Computed values

[DFT-PBE] Cs2GeCl6 [Fm-3m], -2.25% biaxial strain in the (001) plane, other dimensions held (remark: without LO-TO splitting): highest zone-center phonon = 290 cm-1